| Formula | Symmetry | Case | Method | Remark | Result |
|---|---|---|---|---|---|
| CuMg2InS4 | I-42m | (101) surface, ending in half a plane of Cu over S, from the bulk band edges | hybrid DFT (HSE06) | - | EA 3.86 eV |
| Si-I | - | Coᵢ–Sn_Si complex | hybrid DFT (HSE06) | - | binding energy Eb (EF at the VBM, isolated defects minus complex) 0.01 eV; binding energy Eb (EF at midgap, isolated defects minus complex) 0.01 eV; binding energy Eb (EF at the CBM, isolated defects minus complex) -0.04 eV; binding energy Eb (neutral defects, isolated defects minus complex) -0.04 eV |
| Heusler Ru₂CrSn(110) slab | - | top layer Ru₂CrSn, then Ru₂CrSn | DFT (r2SCAN) | - | specific surface energy 2.14 J/m^2 |
| full-Heusler ScPd₂Sn(110) slab | - | top layer ScPd₂Sn, then ScPd₂Sn | DFT (r2SCAN) | - | directionally averaged tensile surface stress 2.3 N/m |
| monoclinic KOH(100) slab | P2₁/c | top layer H, then O | DFT (r2SCAN) | - | perpendicular relaxation of the outermost hydrogen atoms away from the slab's central plane 0.13 Å |
| tetragonal NaMgAs(101) slab | P4/nmm | top layer Na, then Mg | DFT (r2SCAN) | - | unoccupied surface-state position below the conduction band edge 0.12 eV; directionally averaged tensile surface stress 0.5 N/m |
| rynersonite (CaTa₂O₆) | - | diffusion of interstitial Ca, ion charge: 2, path: the easiest | HSE06 on a learned potential's paths | - | E_mig 3.86 eV |
| La4Si7 | C2/m | neutral Si vacancy, site 8j at 0.12 0.25 0.96, Si-rich | DFT (r2SCAN) | - | formation enthalpy 0.22 eV |
| monoclinic Zn₃Se₂S | Cc | Li_Zn center, on the 4a site, fractional coordinates 0, 0.08, 0 | DD-RSH-CAM | further charges may be stable | E(+1/-1) - E_VBM 0.11 eV; E_CBM - E(+1/-1) 3.20 eV |
| monoclinic Cr₂P₅O₁₆(001) slab | P2/c | top layer O, then O and P, from the bulk band edges | DFT (r2SCAN) | - | EA 8.16 eV |
| orthorhombic LaTiO₃ | - | La diffusion via vacancies, ion charge: 3, path: the easiest | r²SCAN+U on a learned potential's paths | - | E_mig 2.63 eV |
| monoclinic Ca₅Si₂N₆ | C2/m | N_Si center, crystallographic site 4i, (x, y, z) = (0.35, 0, 0.93) | DD-RSH-CAM | further charges may be stable | E(+1/-1) - E_VBM 2.20 eV; E_CBM - E(+1/-1) 2.16 eV; E(-1/-3) - E_VBM 2.99 eV; E_CBM - E(-1/-3) 1.38 eV |
| monoclinic Sr₂GeO₄ | P2₁/c | Geᵢ center | r²SCAN with HSE06 band edges | further charges may be stable | E(+4/+2) - E_VBM 2.42 eV; E_CBM - E(+4/+2) 3.10 eV; E(+2/0) - E_VBM 3.35 eV; E_CBM - E(+2/0) 2.17 eV; E(0/-2) - E_VBM 4.45 eV; E_CBM - E(0/-2) 1.07 eV |
| tetragonal Hf₂Pt₂InSb(101) slab | I4̄2d | top layer half a plane of Pt, then HfSb, from the bulk band edges | hybrid DFT (HSE06) | - | EA 3.25 eV |
| bixbyite In₂O₃ | Ia3̄ | Zn_In–N_O complex | PBE0 | - | E(+4/+3) - E_VBM 1.28 eV; E(+3/+2) - E_VBM 1.64 eV; E(+2/+1) - E_VBM 2.38 eV; E(+1/-1) - E_VBM 2.61 eV |
| Mg2Si2AsP3 | C2 | Pm on Mg's site, in the growth that favours it most | r²SCAN with HSE06 band edges | - | defect formation energy ΔHD,q (q = +1, EF = EV) 0.80 eV; defect formation energy ΔHD,q (q = 0, EF = EV) 2.68 eV; defect formation energy ΔHD,q (q = -1, EF = EV) 5.15 eV |